Computed values

## ordered PbZr0.5Ti0.5O3 in P4mm, interstitial carbon (C_i)
r2SCAN results
binding energy of a single interstitial C atom: -4.75 eV
partial atomic volume of a single added C atom: 8.5 Å3
change in the cell's net magnetic moment due to a single carbon interstitial: 0.00 μ_B

## ordered In0.5Ga0.5O in R-3m, interstitial carbon (C_i)
r2SCAN results
remark: may include the filling of a band
binding energy of a single interstitial C atom: -5.10 eV

## rutile (TiO2), interstitial carbon (C_i)
r2SCAN results
remark: may include the filling of a band, with the framework broken
binding energy of a single interstitial C atom: -4.79 eV

## Ga4SnSb2Te in I-42m, interstitial carbon (C_i)
r²SCAN+rVV10 results
remark: may include the filling of a band
binding energy of a single interstitial C atom: -4.34 eV

## LaPd2Pt3 in P6/mmm, interstitial carbon (C_i)
r2SCAN results
binding energy of a single interstitial C atom: -2.21 eV
partial atomic volume of a single added C atom: 17.5 Å3
change in the cell's net magnetic moment due to a single carbon interstitial: 0.00 μ_B

## PbTe3 in P4/mmm, interstitial carbon (C_i)
r²SCAN+rVV10 results
binding energy of a single interstitial C atom: -3.34 eV
partial atomic volume of a single added C atom: 90.6 Å3
change in the cell's net magnetic moment due to a single carbon interstitial: 0.00 μ_B

## wurtzite MgTe, interstitial carbon (C_i)
r²SCAN+rVV10 results
binding energy of a single interstitial C atom: -5.20 eV
partial atomic volume of a single added C atom: 13.7 Å3
change in the cell's net magnetic moment due to a single carbon interstitial: 2 μ_B

## Mo3Zn3N in Fd-3m, interstitial carbon (C_i)
r2SCAN results
binding energy of a single interstitial C atom: -1.19 eV
partial atomic volume of a single added C atom: 7.1 Å3
change in the cell's net magnetic moment due to a single carbon interstitial: 0.00 μ_B

## Ta3B2 in P4/mbm, interstitial C
r2SCAN results
binding energy of a single interstitial C atom: -1.57 eV
partial atomic volume of a single added C atom: 8.5 Å3
change in the cell's net magnetic moment due to a single carbon interstitial: 0.00 μ_B

## Ti2V3C4 in C2/m, carbon interstitial (C_i)
r2SCAN results
binding energy of a single interstitial C atom: 0.80 eV
partial atomic volume of a single added C atom: 2.3 Å3
change in the cell's net magnetic moment due to a single carbon interstitial: 0.00 μ_B

## tetragonal CdP2, interstitial carbon (C_i)
r2SCAN results
remark: with the framework broken
binding energy of a single interstitial C atom: -3.35 eV

## Cu23Ag17 in P1, interstitial C
r2SCAN results
binding energy of a single interstitial C atom: -2.01 eV
partial atomic volume of a single added C atom: 7.8 Å3
change in the cell's net magnetic moment due to a single carbon interstitial: 0.00 μ_B

## Sc3PS2 in Immm, interstitial carbon (C_i)
r2SCAN results
binding energy of a single interstitial C atom: -2.94 eV
partial atomic volume of a single added C atom: 12.9 Å3
change in the cell's net magnetic moment due to a single carbon interstitial: 0.00 μ_B

## Hf5Si4 in P4_12_12, interstitial carbon (C_i)
r2SCAN results
binding energy of a single interstitial C atom: -0.48 eV
partial atomic volume of a single added C atom: 7.1 Å3
change in the cell's net magnetic moment due to a single carbon interstitial: 0.00 μ_B

## Hf2Zr2O in P4/mmm, interstitial carbon (C_i)
r2SCAN results
binding energy of a single interstitial C atom: 1.68 eV
partial atomic volume of a single added C atom: 4.1 Å3
change in the cell's net magnetic moment due to a single carbon interstitial: 0.00 μ_B

## ordered Hg0.25Zn0.75O in Pmn2_1, interstitial carbon (C_i)
r2SCAN results
binding energy of a single interstitial C atom: -2.51 eV
partial atomic volume of a single added C atom: 14.9 Å3
change in the cell's net magnetic moment due to a single carbon interstitial: 0.00 μ_B

## Zr2TiN2 in C2/m, interstitial carbon (C_i)
r2SCAN results
binding energy of a single interstitial C atom: 0.90 eV
partial atomic volume of a single added C atom: 3.5 Å3
change in the cell's net magnetic moment due to a single carbon interstitial: 0.00 μ_B

## Zr6N5 in C2/m, interstitial C
r2SCAN results
binding energy of a single interstitial C atom: 1.80 eV
partial atomic volume of a single added C atom: 1.4 Å3
change in the cell's net magnetic moment due to a single carbon interstitial: 0.00 μ_B

## delafossite YCuO2 in R-3m, interstitial C
r2SCAN results
remark: with one O atom pushed out of its site
binding energy of a single interstitial C atom: -4.46 eV
partial atomic volume of a single added C atom: 3.3 Å3

## MnCuAs in Pnma, interstitial carbon (C_i)
r2SCAN results
remark: may include the filling of a band
binding energy of a single interstitial C atom: -3.21 eV

## SrNb8O14 in Pbam, interstitial carbon (C_i)
PBEsol results
remark: may include the filling of a band
binding energy of a single interstitial C atom: -0.26 eV

## Ti2TaC2 in C2/c, interstitial C
r2SCAN results
binding energy of a single interstitial C atom: 2.18 eV
partial atomic volume of a single added C atom: 0.5 Å3
change in the cell's net magnetic moment due to a single carbon interstitial: 0.00 μ_B

## V2C in Pbcn, interstitial C
r2SCAN results
binding energy of a single interstitial C atom: 0.60 eV
partial atomic volume of a single added C atom: 4.2 Å3
change in the cell's net magnetic moment due to a single carbon interstitial: 0.00 μ_B

## Zr3Zn3N in Fd-3m, interstitial carbon (C_i)
r2SCAN results
binding energy of a single interstitial C atom: 1.58 eV
partial atomic volume of a single added C atom: 5.0 Å3
change in the cell's net magnetic moment due to a single carbon interstitial: 2.71 μ_B